- (001) silicon with a SiO2 overlayer, Si dangling bond (backed by three Si, a model of the Pb1 centre) with added S near the interface, 0.7 Å deep in Si, measured from interface 2: TASK (remark: one site in one model; one charge is only metastable; a lower structure may be missing; the passivant also bonds to other atoms; the same calculation in HSE06 missed its lab check) (+1/0) charge transition level above the Si VBM -0.22 eV